Calculated properties

When the band of the antisymmetric Hf-O stretch of O bonded to C and Hf (one mode per cell) at the reacting site after the step O-Hf(OMe)3* → O-HfH(OMe)2* + H2C=O (earlier: Hf(OMe)4 monomer binds at O-H and loses OMe as MeOH) on α-cristobalite SiO2(101) surface with 4.9 single silanol groups per nm² (1.6 nm² cell) is calculated with PBEsol (remark: another conformer than in r2SCAN+rVV10; the product may have lower forms), the mean length of the stretching bonds is 2.008 Å.